Compound; Space group; Case; Theory; Result; measured
PdCsPS4; I4/mcm; -; r²SCAN+rVV10; volume per atom 31.6 Å^3/atom; -
Li5SeS2; P3m1; -; HSE06 hybrid DFT; computed bandgap energy 1.94 eV; -
LiInW2O8 (lithium indium double tungstate); P2/c; spin-restricted; r²SCANh; computed bandgap energy 4.62 eV; -
β-chromium heminitride; P-31m; spin-restricted; r2SCAN meta-GGA; incompressibility 310 GPa; Cr2N (P-31m): bulk modulus 275 GPa
Pb2LuSbO6; C2; -; r²SCAN+rVV10; magnetic moment per atom 0.00 μB per atom; -
Cs2CrSnCl6; I4/mmm; -; r²SCAN+U; magnetic moment per atom 0.00 μB per atom; -
CdCs2IBr3; P2_1/m; -; r2SCAN meta-GGA; "theoretical density 4.00 g/cm^3; energy relative to the most stable decomposition products 2 meV atom⁻¹; cohesive energy 2.68 eV atom⁻¹"; -
CrSiS3; Cmce; -; DFT (PBE); "theoretical density 2.65 g/cm^3; energy relative to the most stable decomposition products 59 meV atom⁻¹; cohesive energy 4.20 eV atom⁻¹"; -